DFT results

[DFT-r2SCAN] TiLiSiN3 (space group Cc, #9): volume per atom = 10.9 A^3/atom
[r2SCAN+rVV10] Ga16Ni7TeS32 (space group C2/m, #12): magnetic moment per atom = 0.04 μ_B/atom
[r2SCAN+rVV10] ReTe3 (space group I4mm, #107), (101) slab (remark: perhaps lowered by a distortion): surface energy = 0.12 J m-2
[DFT-r2SCAN] Sr3SnNb8O24 (space group P-1): bulk modulus B = 106 GPa
[DFT-HSE06] Ca2Si3O8 (space group P21/c, #14): volume per atom = 14.0 A^3/atom
[r2SCAN+rVV10] Bi2Zr3Mg (space group P4/nmm, #129): magnetic moment per atom = 0.00 μ_B/atom
[DFT-r2SCAN] ReTlO3 (space group Cmcm, #63): formation energy = -1.46 eV per atom
[RPBE] SrSi8As3 (space group C2/m), (100) surface: DFT-RPBE adsorption energy E_ads of H = -0.84 eV, energy of adsorption of OH (GGA-RPBE) = -2.39 eV, RPBE adsorption energy difference ΔE_H − ΔE_OH = 1.55 eV
[DFT-r2SCAN] FeTa2Ge6 (space group Immm, #71): density = 10.16 g/cm3, E_compound − E_competing phases = 197 meV per atom, cohesion energy = 4.84 eV per atom, total DOS at the Fermi energy = 0.25 per eV per atom
[DFT-HSE06] AlIrSi (space group Cmce, #64): computed energy band gap = 0.25 eV
[an optimally tuned hybrid with spin-orbit coupling] K7AsS2 (space group Cmcm): computed energy band gap = 2.23 eV
[DFT-r2SCAN] Rh3ScGe2 (space group P63/mmc, #194): volume per atom = 15.1 A^3/atom